DFT results

compound & space group & case & theory & remark & result \\
\hline
MnLaSbO$_6$ & No. 149 & $\mathrm{Cu_{i}}^{×}$, supercell size: 27 atoms & r²SCAN & - & total spin magnetic moment of the cell 9.94 μB; maximum local spin moment 3.086 μB \\
MoIr2 & - & (001) film, about 11 Å thick ({0001} on the underlying hexagonal axes), with Co for the outermost Ir & HSE & - & mean density of states in a window of roughly ±0.2 eV centred on E$_F$ 0.510 states/eV per atom; spin polarization near the Fermi level 16.23 %; maximum local spin moment 2.053 μB \\
HfTiGe & I4/mmm & neutral B interstitial, 30-atom cell, from the pure elements & HSE & doubtful: it includes the strain energy of another functional's geometry & E$_f$ -0.73 eV \\
BiAu$_2$Y$_2$ & No. 127 & - & GGA-PBEsol & - & K$_0$ 87 GPa \\
CuPt$_3$Mn (001) & No. 63 & 7.7 Å thick film & HSE12s & not the ground state & mean density of states in a window of roughly ±0.2 eV centred on E$_F$ 0.327 states/eV per atom; spin polarization near the Fermi level -0.19 %; maximum local spin moment 4.631 μB \\
PtSnHfSe$_6$ & No. 8 & $\mathrm{Va_{Se}}^{×}$ (next to 1 Hf and 2 Sn), supercell size: 27 atoms & HISS & - & calculated widest DOS gap near the Fermi level E$_F$ 1.228 eV; calculated HOMO-LUMO energy gap ΔE$_{HL}$ 1.228 eV \\
BiTi$_7$ & No. 139 & $\mathrm{Ti_{Bi}}^{×}$, Bi-rich environment, 32 atoms per supercell & r²SCAN & - & E$_f$ 0.98 eV \\
Al$_{16}$Rh$_7$Ti$_6$ & No. 225 & $\mathrm{Hf_{Ti}}$, site fraction 1/6 & rSCAN & doubtful: it includes the strain energy of another functional's geometry & ΔE$_{sub}$ -0.23 eV \\
NbK$_3$Se$_2$Te$_2$ (110) & No. 42 & 12.1 Å thick film & HISS & - & EA 3.44 eV \\
Hg3ZnSeTe3 & R3m & Sb substituting for Te (next to 4 Hg), 1 in 12 & PBEsol+D3(BJ) & doubtful: the moment doesn't fit the electron count, so bands are partly filled on this k-mesh & total spin magnetic moment of the cell 0.617 μB; maximum local spin moment 0.153 μB \\
Au$_4$LaBa & - & film, in (11-20) orientation,, ca. 7 Å thick, in the ordered crystal's own setting, outermost Au sites occupied by Pt & AM05 & doubtful & mean density of states in a window of roughly ±0.2 eV centred on E$_F$ 0.488 states/eV per atom \\
Zr$_3$Sr$_2$O$_8$ & No. 12 & - & HSE & - & formation energy -3.42 eV per atom \\
AgTi$_2$Zr$_3$ (110) & No. 123 & 10.8 Å thick film & EAM (force field) & - & E$_{surf}$ 1.47 J/m^2 \\
Ni$_2$Cu$_3$Co$_3$ & No. 10 & - & SevenNet-l3i5 (machine-learned potential) & - & G$_{Hill}$ 72.86 GPa; modulus of elasticity (Hill average) 194.1 GPa; highest zone-center phonon frequency of the computed cell 285.1 cm⁻¹; mixing energy relative to Co$_3$Ni$_5$ and Co$_3$Cu$_5$ in the P2/m structure 6.800 meV atom⁻¹; Poisson's ratio (Voigt–Reuss–Hill average) 0.332; speed of sound (longitudinal, polycrystalline) 5.663 km s⁻¹ \\
α-YDS & - & $\mathrm{Va_{O}}^{×}$ (site 2 of 14), 44-site supercell, all Δμ = 0 relative to the elemental phases & HSE & - & E$_f$ 5.68 eV \\
CdK$_2$Rb$_2$P$_2$ (11-20) & No. 166 & 11.6 Å thick film & GGA-PBEsol & - & EA 2.08 eV \\